According to harmonic transition-state theory on RPBE//rev-vdW-DF2, the reaction Mo(N(CH3)2)4* → Mo(N(CH3)2)3* + N(CH3)2* on Si-terminated tetragonal MoSi2(112) precovered with 3.6 N(CH3)2 per nm² (1.65 nm² surface supercell) (remark: DFT didn't follow the whole path; may be too fast, as any rise to the separated fragments isn't counted) has a log10(s<sub>r</sub>) at 300 °C, with s<sub>r</sub> the reactive sticking coefficient without blocking by the layer of -77.0.

According to HSE06-D3(BJ)//r2SCAN+rVV10, the etch step (*Si)3SiBr + Br(g) → (*Si)2SiBr2 + *Si• (Br• breaking the Si-Si back bond) on Si(111), with one Br on each top Si atom (1.15 nm² cell) (remark: this method missed its lab check on barriers; a higher saddle may lie on the way; a lower path may exist; its electronic state is in doubt; semilocal DFT tends to lower or remove radicals' barriers; the saddle covers only part of the step; without the halogen atom's spin-orbit coupling) has an E<sub>TS</sub> relative to the separated reactants of 2.17 eV.

According to optB88-vdW//rev-vdW-DF2, SiH<sub>3</sub>CH<sub>2</sub>CHCH<sub>2</sub> on Ni/Si-terminated NiSi(111) (remark: the same calculation in rev-vdW-DF2 missed its lab check on binding energies; some starts fell apart, so it may be short-lived) has a Gibbs adsorption energy within the harmonic approximation at 200 °C and 10 Pa of -0.33 eV, a Gibbs adsorption energy within the harmonic approximation at 300 °C and 10 Pa of -0.04 eV and a Gibbs adsorption energy within the harmonic approximation at 400 °C and 10 Pa of 0.25 eV.

According to PBE0-D3(BJ)//ωB97X-D3(BJ), the gas-phase dissociative ionization e⁻ + P(OMe)2 → P(OMe) + OCH3⁺ (rearranged) + 2 e⁻ (remark: not checked against measurements) has a thermodynamic threshold energy at 0 K of 10.80 eV.

At the PBEsol on r2SCAN geometries level, an aluminum dopant on a tantalum site (AlTa) in tantalum nitride Ta<sub>5</sub>N<sub>6</sub> (P6<sub>3</sub>/mcm) (most stable of the symmetry-inequivalent sites) (remark: not checked against measurements) shows an Al impurity formation energy, referenced to bulk Al and bulk Ta of -0.41 eV.

At the RPBE on r2SCAN geometries level, substitutional Zn solute on the Ru site at a coherent (10-12) twin boundary in Ru (P6<sub>3</sub>/mmc) (remark: not checked against measurements; the reference site may not be converged) shows a segregation energy at the smaller site in the fault plane (negative = bound) of -0.376 eV.

According to HSE06 on r2SCAN geometries, an O atom (bonded to 2 In and 2 Zn; 3.02 Å from the defect) at an O vacancy (charge 0; the missing O was bonded to 4 In; nearest metals In at 2.2 Å, In at 2.2 Å, In at 2.4 Å, In at 2.4 Å and In at 3.1 Å) in amorphous indium gallium zinc oxide with an atomic ratio of In:Ga:Zn = 4:2:3 (remark: such values missed their lab check; a learned potential made the glass) has a nuclear quadrupole coupling constant C_Q of ¹⁷O of 4.38 MHz.

At the TASK level, an N vacancy near the interface of Si<sub>3</sub>N<sub>4</sub> on the polar faces of GaN (depth 4.0 Å in a-Si<sub>3</sub>N<sub>4</sub> from interface 2 with the N face (000-1) of GaN, site with 3 Si neighbours) (remark: one site in one model; not converged with the cell's size; the same calculation in HSE06 missed its lab check) shows a U_eff = E(q+1) + E(q−1) − 2E(q) at q = +2 of -1.10 eV.

At the LC-ωPBE-D3(BJ)/SMD//B3LYP-D4 level, the solution reaction HF + V(O)(OH)<sub>2</sub>(OV(O)(OH)<sub>2</sub>) → V(O)F(OH)<sub>2</sub> + V(O)(OH)<sub>3</sub> (solvent: water) (undissociated species, c = 1 mol/L, pure H2O as implicit solvent only) (remark: checked against only a few measurements; the continuum hydrates HF too weakly) shows a reaction free energy at 25 °C of -24.2 kJ mol⁻¹.

At the ωB97M-V/SMD//B3LYP-D4 level, the wet-etch step in which HF<sub>2</sub>⁻(aq) breaks the Si-Si bond of Si(GeH<sub>3</sub>)(SiH<sub>3</sub>)(OH)-SiH<sub>3</sub> (cluster model of SiGe) (1 M etchant, 3 more waters treated explicitly, associative channel, distinct from the lowest-lying path found) (remark: this method missed its lab check) shows a Gibbs free energy of activation ΔG‡ at 25 °C for the greatest climb from the reactants or any previously reached minimum of 79.2 kJ mol⁻¹.

At the HSE06 level, F on O's site next to N on O's site in monoclinic HfO2 (P21/c) (charge -1, spin 1/2, on the O site with 4 Hf at a mean 2.20 Å and the O site with 3 Hf at a mean 2.08 Å, about C1 symmetry, nucleus: Hf with 7 O at 2.05 to 2.23 Å, 3.38 Å from the atom with the most spin) shows an integrated spin magnetization in the atom's Voronoi volume of 0.029 electrons, a PAW-sphere s spin population of the atom of 0.001 electrons and a N<sub>d</sub>↑ − N<sub>d</sub>↓ in the atom's PAW sphere of 0.028 electrons.

At the rev-vdW-DF2 level, solid W(C13H28N3)(NtBu)2Cl (C13H28N3 has SMILES CC(C)N=C([N-]C(C)C)N(C(C)C)C(C)C) (molecular crystal, SG P-1, 2 f.u./primitive cell) shows a density of 1.456 g/cm³.